With WC, we obtain for rock-salt AgF [Fm-3m] (+2.25% biaxial strain in the (001) plane, other dimensions held) (remark: doubtful) a density of states within about 0.2 eV of the Fermi energy of 0.167 states/eV per atom.
Calculations on Au3Cu3Sn2 [Amm2] (+3% uniaxial strain along [100]) with DFT-PBEsol yield a density of states within about 0.2 eV of the Fermi energy of 0.275 states/eV per atom and a longitudinal stress in uniaxial tension (+) or compression (−) of 1.175 GPa.
With DFT-PBE, we obtain for β-tin Ge [I41/amd] a density of states within about 0.2 eV of the Fermi energy of 0.412 states/eV per atom, a mean carrier speed at the Fermi energy of 13.28 10⁵ m/s, a polycrystalline shear modulus in the Voigt-Reuss-Hill approximation of 35.61 GPa, an E_Hill of 91.24 GPa, an E − E(P43212) of 79.61 meV atom⁻¹ and a ν_VRH of 0.281. Measurements on Ge (Fd-3m) find a shear modulus of 54.8 GPa and a Young's modulus of 128 GPa. Measurements on Ge (diamond, Fd-3m) find a Poisson's ratio of 0.27 (300 K).
With DFT (LDA), we obtain for heazlewoodite (Ni3S2) a density of states within about 0.2 eV of the Fermi energy of 0.381 states/eV per atom.
With DFT-PBE, we obtain for VWN2Se2 [P4/mmm] (under biaxial strain of -1.5% in the (001) plane) (remark: doubtful: the average over energy may be far from the value at the Fermi level itself, and can even change the other way) a density of states within about 0.2 eV of the Fermi energy of 0.650 states/eV per atom and a spin polarisation near the Fermi level of 21.62 %.
With DFT-r2SCAN, we obtain for VNbCSi [R3m] (under biaxial strain of -0.5% in the (0001) plane) a density of states within about 0.2 eV of the Fermi energy of 0.901 states/eV per atom and a mean carrier speed at the Fermi energy of 3.506 10⁵ m/s.
With r²SCAN+rVV10, we obtain for Ni2Al5 [I4/mmm] (ε_[110] = -1.2%, uniaxial) a density of states within about 0.2 eV of the Fermi energy of 0.304 states/eV per atom.
With DFT-PBE, we obtain for rock salt ScN [Fm-3m] a density of states within about 0.2 eV of the Fermi energy of 0.021 states/eV per atom, a polycrystalline shear modulus in the Voigt-Reuss-Hill approximation of 154.9 GPa, an E_Hill of 369.1 GPa, a stiffness matrix element C11 of 383.2 GPa, a stiffness matrix element C12 of 107.3 GPa and a stiffness matrix element C44 of 167.4 GPa.
With DFT-PBE, we obtain for SnSi3C2Ge2 [Pmm2] (ε_[010] = +1.5%, uniaxial) a density of states within about 0.2 eV of the Fermi energy of 0.327 states/eV per atom.
Calculations on Sc2MoN2O2 [P-6m2] (on the lattice of Y2MoN2O2) with RPBE yield a density of states within about 0.2 eV of the Fermi energy of 0.214 states/eV per atom.
With DFT (LDA), we obtain for CsRb [P4/mmm] a density of states within about 0.2 eV of the Fermi energy of 0.996 states/eV per atom and a mean carrier speed at the Fermi energy of 4.520 10⁵ m/s.
With MS2, we obtain for TiNiGeV [Pmn21] a density of states within about 0.2 eV of the Fermi energy of 0.910 states/eV per atom.
Calculations on HfTiMo2C4 [C2/m] (ε_[010] = -2%, uniaxial) with DFT-PBE yield a density of states within about 0.2 eV of the Fermi energy of 0.295 states/eV per atom, a ΔE vs. the undeformed cell of 6.485 meV atom⁻¹ and a longitudinal stress in uniaxial tension (+) or compression (−) of -9.919 GPa.
Calculations on CoAl [R-3m] (+1.5% strain along the [11-20] axis, no transverse cell relaxation) with DFT (LDA) yield a density of states within about 0.2 eV of the Fermi energy of 0.976 states/eV per atom, a mean carrier speed at the Fermi energy of 3.283 10⁵ m/s, a spin polarisation near the Fermi level of -18.16 % and a largest local spin magnetic moment μ_spin of 0.543 μ_B.
Calculations on MoWN2 [P-3m1] (-3.6% strain along the [0001] axis, no transverse cell relaxation) with DFT-PBE yield a density of states within about 0.2 eV of the Fermi energy of 0.411 states/eV per atom, a mean carrier speed at the Fermi energy of 7.505 10⁵ m/s, a ΔE vs. the undeformed cell of 33.51 meV atom⁻¹ and a longitudinal stress in uniaxial tension (+) or compression (−) of -30.52 GPa.
With rev-vdW-DF2, we obtain for PbGeCTe [P3m1] (at the lattice parameters of PbGeCSe) a density of states within about 0.2 eV of the Fermi energy of 0.233 states/eV per atom and a mean carrier speed at the Fermi energy of 12.22 10⁵ m/s.